Computed values

We ran rev-vdW-DF2 on r²SCAN+rVV10 geometries on one Co atom on free-standing monolayer InSe with one Se vacancy in the upper face (remark: not checked against measurements) and found that its trans-sheet penetration energy barrier measured from the deepest adsorption or binding site is 2.01 eV.

We ran optB88-vdW//rev-vdW-DF2 on CO2 on the (0001) surface of cobalt (remark: the same calculation in rev-vdW-DF2 missed its lab check) and found that its adsorption energy E_ads (negative = bound) is -0.21 eV and its formation energy relative to H2O(g), CH4(g) and H2(g) is 1.66 eV.

When an adlayer of TaCp on Si-terminated TaSi2(10-12) (periodic surface cell of 1.53 square nanometres) is calculated with r²SCAN+rVV10//rev-vdW-DF2 (remark: not checked against measurements; the surface itself rearranges; a forced packing, past saturation), the E_form per adsorbate (mean, 5.2 nm⁻², reference states Ta(s), CH4(g), H2(g)) is 6.30 eV.

We ran r²SCAN + T-matrix and Boltzmann transport on Ca at a substitutional site in germanium (defect charge -2, off-center Ca resembling an interstitial next to a vacancy, scattering by free carriers excluded, 1e20 defects per cm³) (remark: this method missed its lab check on dopants that give free carriers) and found that its LTC at 300 K with the defect modelled solely by its mass difference ΔM is 56.8 W m-1 K-1 and its κ_lat at 300 K with the defect modeled as a pure force-constant perturbation is 24.0 W m-1 K-1.

When CH2N(ads) → HCN(ads) + H(ads) on C54-TiSi2(131) (Si/Ti termination, a < b < c) is calculated with r²SCAN+rVV10//rev-vdW-DF2 (remark: not checked against measurements; the surface itself rearranges), the reaction energy relative to isolated adsorbed species, without coadsorbate interactions is 0.83 eV.

When a free-standing (100) film of 6 cation layers cut from θ (C2/m) Al2O3 (indexed on a 11.8 × 2.9 × 5.6 Å cell, 2×1 cell, with 2 NH3 taken up on each face per 33 Å² cell) is calculated with PBEsol on r²SCAN+rVV10 geometries (remark: not checked against measurements), the specific surface energy (mean of both faces, relative to the crystal and free NH3 at 0 K) is 0.12 J/m^2, the 0 K formation energy E_f relative to bulk corundum (R-3c) and NH3(g) is 115.3 meV per cation, the energy of the crystal that it was cut from relative to the bulk α (corundum, R-3c) phase is 94.7 meV per cation and the adsorption energy per NH3 relative to the bare film (negative if favorable) is -0.619 eV.

We ran HSE06 on r²SCAN+rVV10 geometries on Pbca HfO2 with 6.25% Sn cation-site substitution and 1.56% uncompensated O-site vacancies (σ = 0, single SQS configuration, Hf30Sn2O63) (remark: not checked against measurements) and found that its ΔE vs. Pca2_1 is -6.3 meV per formula unit.

We ran rev-vdW-DF2 on the band of the O-H stretch of OH bonded to Si (one mode per cell) at the reacting site after the step O-H* + (O)2HfCl2* → (O)3HfCl* + HCl (earlier: HfCl4 binds at O-H and loses Cl as HCl, then the grafted group loses Cl as HCl to another O-H) on amorphous SiO2 with a surface OH density of 4.1 nm⁻² (slab model with a cell area of 1.5 nm²) (remark: such values missed their lab check in r2SCAN+rVV10; one small patch, and a learned potential made the glass; the product may have lower forms) and found that its harmonic frequency ω is 3726 cm^-1.

When gallium arsenide in F-43m (under [100] uniaxial tensile stress) is calculated with DFT (r2SCAN), the ρv² of the slowest elastic wave at 27.5% elongation is 5.0 GPa.

When the removal of one surface atom as ZnBr2(g) on initially bare amorphous InGaZnO4 surface after substitution of 2 Br for each of 6.0 O atoms per nm² (in-plane supercell area: 1.16 nm2) is calculated with HSE06//r²SCAN+rVV10 (remark: not checked against measurements; a rebuilt layer, which a real surface needn't reach; an upper bound; one patch of a glass that a learned potential made), the ΔE_removal at the most favorable site found, with any ligands drawn from the surface is 1.93 eV.

When an O vacancy (charge +1; the missing O was bonded to 1 In and 3 Zn; nearest metals In at 2.1 Å, Zn at 2.2 Å, Zn at 2.5 Å, Zn at 2.7 Å and Zn at 3.3 Å) in amorphous In-Ga-Zn oxide (In:Ga:Zn = 3:1:1) is calculated with HSE06 on r²SCAN geometries (remark: not checked against measurements; a learned potential made the glass; it may ionize in a larger cell; this form is never the stable one in HSE06), the root-mean-square width of the entire electron spin resonance spectrum arising from indium, gallium and hydrogen hyperfine interactions is 444.5 mT, the rms width of the whole ESR spectrum from In, Ga and H hyperfine coupling with the dominant nucleus omitted is 44.4 mT and the spin participation number divided by the number of atoms in the cell (N ≈ 170) is 0.048.

When Si–O bond cleavage in SiH3–OSiH3 (HSQ cluster model) by HF in aqueous solution (explicit solvation by 3 further H2O, 1 mol dm⁻³ etchant, by an associative mechanism) is calculated with r²SCAN-D4/SMD//B3LYP-D4 (remark: this method missed its lab check; in ωB97M-V/SMD it lies below a neighboring minimum, so is no barrier from that side), the ΔG(separated reactants → TS1) for Si-F formation with 2 H transfers at 25 °C is 41.8 kJ/mol and the Gibbs free energy of TS2 (2 H transfers) relative to the separated reactants at 25 °C is 39.0 kJ/mol.

We ran CCSD(T)//ωB97X-D3(BJ) on the gas-phase dissociation CMe4 → tBu + CH3 (parent molecule: neopentane) (remark: not checked against measurements) and found that its ΔE_diss(0 K) is 3.71 eV.

When CH3CHCHC(CH3)O adsorbed on Al/Sc-terminated Al3Sc(111) is calculated with r²SCAN+rVV10//rev-vdW-DF2 (remark: the same calculation in rev-vdW-DF2 missed its lab check), the adsorption energy E_ads (negative = bound) is -2.39 eV and the formation energy relative to CH4(g), H2O(g) and H2(g) is 3.69 eV.

When the decomposition of the BN adsorbate to B and N adatoms on silicon-terminated NiSi2(111) is calculated with optB88-vdW//rev-vdW-DF2 (remark: the same calculation in rev-vdW-DF2 missed its lab check; the surface itself rearranges), the activation energy from the adsorbed reactant is 2.20 eV.

We ran harmonic transition-state theory on r²SCAN+rVV10//rev-vdW-DF2 on the loss of one H atom from adsorbed C2H2 to the Hf/N-terminated HfN(100) surface, leaving CHC* and H* (remark: the same calculation in rev-vdW-DF2 missed its lab check on barriers) and found that its log10 of the reactive sticking probability at 300 °C is 0.0.